AlP (space group P42/mnm), +3% biaxial strain in the (100) plane by r2SCAN meta-GGA (remark: without LO-TO splitting) -> highest Γ-point phonon frequency 439 cm^-1